compound & symmetry & case & theory & remark & result \\
\hline
adlayer of iPr-dad on Ni(111) & - & 1.32 nm² cell, iPr-dad: 1,4-diisopropyl-1,4-diazabutadiene & optB88-vdW//rev-vdW-DF2 & not checked against measurements; a forced packing, past saturation & mean adsorption energy per adsorbate (negative if bound) (3.0 per nm²) -0.97 eV \\
(001)Si/SiO2 structure (model no. 3) & - & Si atom (bonded to 1 O at 1.61 Å, 1 S at 2.12 Å and 2 Si at 2.29 to 2.30 Å; bonded to the added S; 2.7 Å into the Si from the interface) at a regular Si-Si bond with added S (charge 0; 1.5 Å into the Si from the interface) in a stack & PBEsol ΔSCF on HSE06 geometries & atoms' shifts narrowly missed their lab check; one small model of the interface; the frozen core made Si's shifts 12% too large in test molecules & core-level Si 2p binding-energy shift (relative to the same atom without the defect) 0.52 eV; initial-state part of the Si 2p shift (relative to the same atom without the defect) 0.45 eV; final-state (screening) part of the Si 2p shift (relative to the same atom without the defect) 0.07 eV \\
zirconia & Pca2_1, No. 29 & substitutional selenium impurity at the oxygen site, at the 4a Wyckoff position, nearest neighbours 3 Zr + 1 O, d_avg = 2.23 Å, Δμi = 0 for all exchanged species, referenced to the pure elements & r2SCAN with HSE06 band edges & not checked against measurements & formation energy with Fermi level in mid gap 6.51 eV; most stable charge with Fermi level in mid gap 0.00 e \\
amorphous 3:1:1 indium-gallium-zinc oxide & - & O atom (bonded to 1 In, 1 Ga and 2 Zn; 2.92 Å from the defect) at an O vacancy holding one H (charge +1; as H on metal; the missing O was bonded to 2 In and 1 Zn; nearest metals In at 1.8 Å, Zn at 1.9 Å, In at 2.1 Å, In at 3.3 Å and Zn at 3.4 Å) & HSE06 on r2SCAN geometries & such values missed their lab check; a learned potential made the glass; includes a lasting rearrangement of the glass & quadrupole coupling C_Q of ¹⁷O -3.57 MHz \\